orthorhombic Cs2SnTe4 (Pnma)
functional: HSE06+D3
ΔE_f: -0.74 eV atom⁻¹

orthorhombic Tb2Co2In (Cmmm), (041)-oriented surface
functional: r²SCAN
E_vac − E_F: 3.61 eV

orthorhombic LaGeBi (Cmcm)
functional: vdW-DF-cx
ΔE_f: -0.77 eV atom⁻¹

tetragonal La2InGe2 (P4/mbm), (201)-oriented surface
functional: r2SCAN+rVV10
E_vac − E_F: 3.43 eV